{"formula": "SnSiC₂ (112̄0)", "sg": "R3m", "case": "8.3 Å thick layer", "xc": "PBEsol", "ionization energy [eV]": 4.84}